First-principles data

Pd<sub>6</sub>SnGeSb (space group P-6, No. 174)
functional: r2SCAN
compression modulus: 148 GPa

Cs<sub>3</sub>Fe<sub>3</sub>Os<sub>4</sub>O<sub>16</sub> (space group P-43m, No. 215)
functional: r2SCAN+U
compression modulus: 36 GPa

CaMg<sub>9</sub>V<sub>5</sub>O<sub>15</sub> (space group Cm, No. 8)
functional: r2SCAN+U
compression modulus: 167 GPa

Hg<sub>4</sub>PoTe<sub>3</sub> (space group P-43m, No. 215)
functional: r2SCAN+rVV10
compression modulus: 32 GPa

MnCu4Ga (space group P-3m1)
functional: r2SCAN
compression modulus: 125 GPa

ScZrFe<sub>4</sub> (space group F-43m, No. 216)
functional: r2SCAN
compression modulus: 132 GPa

Mn<sub>2</sub>Al<sub>9</sub> (space group Amm2, No. 38)
functional: r2SCAN
compression modulus: 92 GPa

K<sub>2</sub>VO(SeO<sub>4</sub>)<sub>2</sub> (space group Cc, No. 9)
functional: r2SCAN+U+rVV10
compression modulus: 53 GPa

MnHfO<sub>3</sub> (space group R3c, No. 161)
functional: r2SCAN+U
compression modulus: 186 GPa

orthorhombic LaTiO3 (space group Pnma)
functional: r2SCAN
compression modulus: 170 GPa

W3Be4B4 (space group I4/mmm)
functional: r2SCAN
compression modulus: 260 GPa

Mn11Si9N20 (space group I-4)
functional: r2SCAN
compression modulus: 188 GPa